Computed values

Formula, Case, Theory, Average germanium–host bond length in the first atomic layer of the surface [angstrom], "d_mean of the Ge–host bonds, Ge in the 2nd atomic layer [angstrom]", Bond length averaged over all bonds from a third-atomic-layer Ge atom to the host lattice [angstrom], "Mean Ge-host bond length, fourth atomic layer [angstrom]", Mean Ge-host bond distance (Ge in the 6th atomic layer) [angstrom]
bare GaP(110), "neutral Ge atom on Ga's site, in-plane supercell area 1.25 nm²", r²SCAN+rVV10, 2.35, 2.35, 2.35, 2.35, 2.38